Simulation summary

PBEsol with a finer k-mesh on r2SCAN+rVV10 geometries run on ferroelectric Pca2_1 Hf0.5Zr0.5O2(001) film sandwiched between Mo(110) electrodes under short-circuit conditions, 8 cation planes thick, ordered alloy, bcc Mo strained to fit the film, abrupt single-domain model, polarization counted from cubic fluorite, with 1/2 O removed and 1/2 N added for each outermost cation at its top interface, polarized toward the top interface (remark: not checked against measurements; includes any change in the interface's reconstruction) finished: energy change from the stoichiometric interface (relative to O2 and N2 at 0 K, uncorrected) = 1.81 eV per O replaced